Zr3Bi2Sb in Cmcm | r²SCAN+SOC (remark: doubtful: it includes the strain energy of another functional's geometry) | ΔHf -0.59 eV per atom
Ba2FePtO6 in Fm-3m, cubic | PBEsol+SOC | net spin moment 0.53 μ_B/atom